In3ClF2 in P4/nmm
functional: hybrid DFT (HSE06)
assured hole density-of-states effective mass (HSE06): 3.55 m_e

B2 YRh in Pm-3m, (221) surface
functional: DFT (r2SCAN)
specific surface energy: 1.52 J m-2